Computed values

tetragonal intermetallic Ta6W4CuRh (space group No. 139)
functional: PBEsol
polycrystalline longitudinal sound velocity: 4.547 km/s
polycrystalline transverse sound velocity: 2.137 km/s
Debye temperature Θ_D from the average sound velocity: 283.2 K